Task: estimate the scalar-relativistic r2SCAN result for a free pair of neutral phosphorus and molybdenum atoms (state: lowest found, energy reference: free atoms) (remark: not checked against measurements).
Answer: potential energy of interaction with the atoms 0.5 Å apart 1187.3 eV, potential energy of interaction with the atoms 0.6 Å apart 677.6 eV, potential energy of interaction with the atoms 0.7 Å apart 417.9 eV, potential energy of interaction with the atoms 0.8 Å apart 266.9 eV, potential energy of interaction with the atoms 0.9 Å apart 170.8 eV and potential energy of interaction with the atoms 1 Å apart 107.9 eV

Task: estimate the r2SCAN-D4/SMD//B3LYP-D4 with 12 explicit outer waters result for the aqueous equilibrium [Co(H2O)6]²⁺ + C2H4O7P2⁴⁻ ⇌ [Co(C2H4O7P2)(H2O)4]²⁻ + 2 H2O (ligand, in any protonation state: 1-hydroxyethane-1,1-diphosphonate) (remark: the same calculation in ωB97M-V/SMD missed its lab check; the method's mean absolute error on like measurements is 1.9 log units).
Answer: log₁₀ K_bind (25 °C) 16.7

Q: What does CCSD(T)//ωB97X-D3(BJ) give for the gas-phase dissociation AuH → Au + H (remark: not checked against measurements)?
A: The 0 K bond dissociation energy is 3.10 eV.

Q: What does RPBE on rescaled r2SCAN geometries give for interstitial H diffusion in NbAl3 (I4/mmm, no. 139) (remark: not checked against measurements)?
A: The diffusion barrier in the (001) plane without zero-point correction is 0.50 eV and the activation energy for migration in the (001) plane including r2SCAN zero-point energy is 0.51 eV.

Task: estimate the HSE06 on r2SCAN geometries result for an In atom (bonded to 6 O; 3.87 Å from the defect) at interstitial H (charge -1; as H on metal; nearest metals Ga at 1.7 Å, In at 1.9 Å, Zn at 2.2 Å, Ga at 3.0 Å and In at 3.4 Å) in amorphous oxide with a metal composition of In:Ga:Zn = 3:1:2 (remark: such values missed their lab check, which had only other elements; a learned potential made the glass; the structure isn't a minimum in HSE06; usually not the lowest form at this charge).
Answer: QCC C_Q for In-115 189 MHz

Task: estimate the r2SCAN + a Boltzmann size-effect model result for Nb2AlC MAX phase (single-crystalline, (0001) top surface, in-plane current with I ⟂ [11-20], specularity parameter p = 0 at all surfaces) (remark: not checked against measurements; its bulk resistivity comes from a calculation that missed its lab check).
Answer: film resistivity ρ at t = 5 nm, T = 295 K 16.1 μΩ-cm, film resistivity ρ at t = 10 nm, T = 295 K 13.9 μΩ-cm and film resistivity ρ at t = 20 nm, T = 295 K 12.9 μΩ-cm

Task: estimate the HISS result for O vacancy in the vicinity of the a-InGaZn4O7/a-HfO2 interface (0.9 Å into the amorphous InGaZn4O7 from interface 2, total charge 0, reaction: the O vacancy + H2 → 2 H on its cations) (remark: one path at one site in one model; an end point may not be fully relaxed; more than one step, with one saddle converged; not checked against measurements).
Answer: activation barrier in the forward direction 0.51 eV and energy of the transition state relative to the final state 1.05 eV

Q: What does rev-vdW-DF2 give for an adsorbed B atom on Al3Ta(110) with Al termination (1.4 B/nm², most stable site) (remark: this method missed its lab check on pure metals)?
A: The reaction energy ΔE of BH3(g) → B(ads) + 3/2 H2(g) (ΔE < 0 exothermic) is 0.58 eV.

Task: estimate the DD-RSH-CAM result for interstitial Ta in HfZrO4 (P-1) (an ordered alloy) (remark: a lower state may be missing; an unsure finite-size correction; this method missed its lab check on levels).
Answer: zero-phonon line energy E_ZPL for capture of an electron by the defect with charge +5 3.74 eV, E_rel (e⁻ capture at q = +5) 1.17 eV, luminescence band maximum for radiative capture of an electron by the defect with charge +5 2.57 eV and PL FWHM (300 K, electron capture, initial charge +5) 0.71 eV

Task: estimate the r2SCAN+rVV10 result for TiO2:Al (rutile, 2 Al_Ti + 1 V_O in 16 f.u.) (lowest arrangement found, (101) film strained 50% of the way to the lattice of MoO2, space group P1) (remark: not checked against measurements; the rutile cell can't hold a distortion that may lower it; for one orientation of the dopants).
Answer: Ti-site ECoN 5.4, maximum atomic displacement of Ti relative to its ideal position 0.40 Å and maximum atomic displacement of O relative to its ideal position 0.16 Å

Q: What does r2SCAN-D4//ωB97X-D3(BJ) give for the gas-phase dissociative electron attachment e⁻ + GeMe(NMe2) → GeMe⁻ + NMe2 (remark: not checked against measurements)?
A: The thermodynamic energy threshold E_thr at 0 K is 2.17 eV.

Task: estimate the harmonic transition-state theory on rev-vdW-DF2 result for the elementary step Al(CH3)2F* → Al(CH3)2* + F* on the Al-terminated (110) surface of γ-TiAl (remark: this method missed its lab check on barriers).
Answer: log₁₀ of the forward rate constant kf (s⁻¹) at 200 °C 7.3, log₁₀ of the forward rate constant kf (s⁻¹) at 300 °C 8.3, log₁₀ of the forward rate constant kf (s⁻¹) at 400 °C 9.0, log10 of the reverse rate constant in s⁻¹ at 300 °C, per site at unit coverages 12.0 and reactive sticking coefficient at 300 °C (log10) 0.0

Q: What does PBE0-D3(BJ)/SMD//B3LYP-D4 give for the aqueous cleavage of the Si-O bond of Si(OH)3-OH by acetic acid (3 extra explicit H2O, [etchant] = 1 M, associative pathway) (remark: this method missed its lab check)?
A: The Gibbs energy of activation at 25 °C taken as the largest increase from the reactants or any preceding minimum is 65.5 kJ/mol and the per-bond log10 TST rate (rate in s⁻¹) for 1 M etchant at T = 25 °C is 1.3.

Q: What does optB88-vdW//rev-vdW-DF2 give for the reaction Ru(CH2CHCH2)2* → Ru(CH2CHCH2)* + CH2CHCH2* on Ru(0001) (remark: this method puts whole depositions too far uphill)?
A: The ΔE of reaction with adsorbates at infinite separation is -0.17 eV.

Q: What does ωB97X-D3(BJ) give for gaseous MoCpCl2⁻ (triplet, anion of: dichloro(cyclopentadienyl)molybdenum)?
A: The zero-point energy is 2.324 eV.

Task: estimate the DFT-PBEsol result for randomly distributed substitutional P on Al sites in Al (Fm-3m, no. 225) (defect-to-lattice-site ratio 2.9:100).
Answer: typical P–P nearest-neighbor distance 4.57 Å, typical nearest-neighbor distance from P to Al 2.60 Å and typical Al–Al nearest-neighbor distance 2.81 Å

Q: What does scalar-relativistic Hartree-Fock give for an isolated pair of neutral Ag and La atoms (lowest electronic state found, relative to the separate atoms) (remark: not checked against measurements)?
A: The potential energy of interaction with the atoms 1.4 Å apart is 49.71 eV, the potential energy of interaction with the atoms 1.5 Å apart is 33.41 eV, the potential energy of interaction with the atoms 1.6 Å apart is 22.71 eV, the potential energy of interaction with the atoms 1.8 Å apart is 10.94 eV, the potential energy of interaction with the atoms 2 Å apart is 5.609 eV and the potential energy of interaction with the atoms 2.2 Å apart is 2.920 eV.

Q: What does a collision-limit estimate on CCSD(T)//PBE0-D3(BJ) give for the gas-phase reaction Al(OH) → Al + OH (remark: not checked against measurements)?
A: The log10 of an upper bound on the high-pressure rate constant in s⁻¹ at 200 °C is -43.7, the log10 of an upper bound on the high-pressure rate constant in s⁻¹ at 300 °C is -33.3 and the log10 of an upper bound on the high-pressure rate constant in s⁻¹ at 400 °C is -26.0.

Q: What does DFT-r2SCAN give for an O atom (bonded to 2 In and 1 Ga; 3.21 Å from the defect) at interstitial H (charge -1; as a hydroxyl; nearest metals Ga at 2.4 Å, In at 2.8 Å, In at 2.9 Å, In at 3.1 Å and Ga at 3.1 Å) in amorphous In-Ga-Zn oxide (In:Ga:Zn = 3:2:1) (remark: not checked against measurements; a learned potential made the glass; metals trap two of the electrons, and in HSE06 such forms are almost never as stable as charge +1; includes a lasting rearrangement of the glass; without the cell's charged background, about 0.2 eV higher per unit of positive charge; with the core hole its sign may differ)?
A: The initial-state chemical shift of the O 1s binding energy from its mean in the defect-free film is 0.05 eV and the initial-state ΔBE(O 1s) vs. the same atom without the defect is 0.00 eV.

Task: estimate the DFT-PBEsol result for a single Ru adatom on diamond(111), with one H on each top C atom (remark: the same calculation in r2SCAN+rVV10 missed its lab check on barriers; it has partly or wholly broken a bond of the surface; assumes that the spin changes freely along the path).
Answer: minimum activation energy for surface diffusion by hopping 0.109 eV

Task: estimate the transition-state theory on ωB97M(2)//PBE0-D3(BJ) result for the gas-phase reaction MgEt2 + NH3 → MgEt(NH2) + C2H6 (remark: not checked against measurements; the barrier from the reactants' complex may be much higher).
Answer: log10 of the pseudo-first-order rate constant in s⁻¹ at 100 Pa of co-reactant and 200 °C 1.2, log10 of the pseudo-first-order rate constant in s⁻¹ at 100 Pa of co-reactant and 300 °C 1.4 and log10 of the pseudo-first-order rate constant in s⁻¹ at 100 Pa of co-reactant and 400 °C 1.7

Q: What does PBE0-D3(BJ)/SMD//B3LYP-D4 with no outer waters give for the aqueous conversion of [MoO2(C2H4NO2)(C2H5NO2)(OH)] (distorted octahedral, singlet, ligand bound by 1 amine N and 2 carboxyl O, protonated at amine N) to [MoO2(C2H5NO2)2(OH)2] (octahedral, singlet, ligand bound by 2 carboxyl O, protonated at amine N ×2) (balanced by liquid water; ligand, in any protonation state: glycinate) (remark: not checked against measurements)?
A: The standard Gibbs energy change (ΔG°, 25 °C) is 36.6 kJ/mol.

Task: estimate the r2SCAN+rVV10//rev-vdW-DF2 result for the reaction SiN* → N* + Si* on Al-terminated RuAl(100) (remark: not checked against measurements).
Answer: ΔE of reaction with adsorbates at infinite separation 0.35 eV

Task: estimate the RPBE result for ZrNiGa (P-62m, no. 189) (remark: the lattice has imaginary phonons at 295 K in one or more functionals).
Answer: unit cell dimension a 6.9551 Å and c 3.4911 Å